PBEsol on r2SCAN geometries run on tantalum nitride [P-62m, hexagonal], dissolved Re, element-rich limits at μ_i = μ_i(pure element) or where a vacancy formation energy reaches zero, other compounds neglected (remark: the same calculation in r2SCAN missed its lab check; may not be converged with the cell's size; this route is in doubt) finished: equilibrium E_a for Ta-vacancy-assisted diffusion from the ground-state site, Ta-rich = 6.22 eV, activation energy for Ta-vacancy-mediated diffusion at equilibrium under N-rich conditions, referenced to the most stable site = 3.53 eV